DFT results

surface reaction Hf(NH₃)I₃_ads → Hf(NH₃)I₂_ads + I_ads on HfN(100), Hf/N termination by rev-vdW-DF2 => Hf-I separation at the saddle point for the dissociating bond 3.75 angstrom, imaginary frequency of the transition state (magnitude, rigid slab) 23 cm-1, total net Bader charge of the adsorbed species in the TS geometry -0.69 e, ZPE(TS) − ZPE(reactant state) -0.01 eV